Computed values

DFT (PBEsol) gives the tetragonal yttrium niobate (001) surface (8.2 Å thick film) a surface energy of 0.92 J/m².

SCAN+rVV10 gives the orthorhombic RaAg<sub>2</sub>SnS<sub>4</sub> (010) surface [I222] (3.6 Å thick film) (remark: doubtful: it includes the strain energy of another functional's geometry) a surface energy of 0.37 J/m².